crystal, space group, functional, width of the hyperbolic region [eV], average interband contribution to Im(ε) in the 800–2500 nm range
SnPd2LaSb, #129, r²SCAN, 0.00, 28
Mg14SiBi, #187, r²SCAN, 0.00, 77
Pt2MgSc, #65, r²SCAN, 0.00, 36
Pd12BaB6, #166, r²SCAN, 0.00, 37
Ga3ZnIr4Ca2, #115, r²SCAN, 0.00, 39
NiY8Se4S3, #166, r²SCAN, 0.00, 25
Cu2HoSi2, #139, r²SCAN, 0.00, 19
Mo2Nb6Ta, #12, r²SCAN, 0.00, 43
Al11S16, P-4m2, r²SCAN, 0.00, 1.5
Rh4AgIn5, P4/mmm, r²SCAN, 0.00, 30
Al6RhBa, #123, r²SCAN, 0.00, 34
Au4PtMg5, #123, r²SCAN, 0.00, 34